DFT results

At the r²SCAN level, Sc8As3Se4S (R-3m) shows a wavelength at the reflectance minimum of 700 nm and a reflectivity at the dip of 19 %. At the r2SCAN+rVV10 level, C₄H₈Cl₃MoO₂ (P1̄, No. 2) shows an E_form of -0.6 eV atom⁻¹. According to r²SCAN, PdMg₁₁Y (C2/m, No. 12) has an Im ε_inter at ħω = 3 eV of 7.4 and an Im ε_inter at ħω = 5 eV of 2.0. According to r2SCAN+rVV10, PbY2Br2 (R-3m) has an E_form of -1.5 eV atom⁻¹.